Calculated properties

rev-vdW-DF2 gives substitutional F at a site 3.0 Å below the Mo(100) surface (F does not stay on-site when relaxed) a F z-coordinate relative to the top atoms of the clean slab (positive towards vacuum) of -3.07 angstrom, an off-site relaxation distance of fluorine of 1.05 angstrom, a distance between F and the closest Mo atom of 2.20 angstrom, a partial charge on F from Bader analysis of -0.78 e and a maximum displacement of the host atoms of 0.42 angstrom.